Computed values

C₄SiTa₂Zr (R3m) | r2SCAN | density of states within about 0.2 eV of the Fermi level: 0.188 states/eV per atom
BaCd₅Ir₂ (Immm), on the lattice of BaIr2In5 | LDA | density of states within about 0.2 eV of the Fermi level: 0.429 states/eV per atom
Ti₅Tl₃ (Cmmm) | PBEsol | density of states within about 0.2 eV of the Fermi level: 1.243 states/eV per atom | spin polarisation near the Fermi level: 2.16 % | largest spin moment on one atom: 0.317 μB
NbSe2 (Fmm2) | SCAN+rVV10 | density of states within about 0.2 eV of the Fermi level: 0.896 states/eV per atom | mean Fermi velocity: 2.395 10⁵ m/s
Ga₄Nb₃Ti (Pmm2) | PBEsol | density of states within about 0.2 eV of the Fermi level: 0.403 states/eV per atom | shear modulus (Hill average): 72.90 GPa | Young's modulus (Hill average): 189.8 GPa | Poisson's ratio (Hill average): 0.302 | longitudinal speed of sound in a polycrystal: 5.731 km/s | transverse speed of sound in a polycrystal: 3.054 km/s
Co₂NiSi₂ (Pmma) | LDA | density of states within about 0.2 eV of the Fermi level: 0.611 states/eV per atom
Os6BSi2 (P-62m), on the lattice of Fe6BSi2 | PBEsol+SOC | density of states within about 0.2 eV of the Fermi level: 0.635 states/eV per atom
C₂SiTi₆ (P6̄) | r2SCAN | density of states within about 0.2 eV of the Fermi level: 0.441 states/eV per atom
LaRe2B2 (I4/mmm) | LDA | density of states within about 0.2 eV of the Fermi level: 0.486 states/eV per atom
Ti5Ni3 (P4/mmm) | rev-vdW-DF2 | density of states within about 0.2 eV of the Fermi level: 1.124 states/eV per atom
PbSi₄ (Imm2) | r2SCAN | density of states within about 0.2 eV of the Fermi level: 0.053 states/eV per atom | shear modulus (Hill average): 49.92 GPa | Young's modulus (Hill average): 122.1 GPa | Poisson's ratio (Hill average): 0.223 | longitudinal speed of sound in a polycrystal: 5.554 km/s | transverse speed of sound in a polycrystal: 3.314 km/s
AlCCoFe₂ (P4/mmm), at 3 GPa | PBEsol | density of states within about 0.2 eV of the Fermi level: 0.936 states/eV per atom | spin polarisation near the Fermi level: -31.07 % | largest spin moment on one atom: 0.820 μB | magnetocrystalline anisotropy (positive for an easy axis): -0.026 meV/atom | magnetocrystalline anisotropy per volume (positive for an easy axis): -0.410 MJ/m³ | orbital moment of the most magnetic element: 0.010 μB
Ti2NbAl5 (I4/mmm) | HSEsol | density of states within about 0.2 eV of the Fermi level: 0.403 states/eV per atom
RhPt5Cu4 (P4/mmm) | PBEsol | density of states within about 0.2 eV of the Fermi level: 1.158 states/eV per atom | shear modulus (Hill average): 77.99 GPa | Young's modulus (Hill average): 210.9 GPa | elastic constant C11: 373.6 GPa | elastic constant C12: 163.4 GPa | elastic constant C13: 203.9 GPa
Sb (Pm-3m) | rev-vdW-DF2 | density of states within about 0.2 eV of the Fermi level: 0.535 states/eV per atom | mean Fermi velocity: 15.35 10⁵ m/s
Mo₂PtW (Amm2) | HSE06 | density of states within about 0.2 eV of the Fermi level: 0.592 states/eV per atom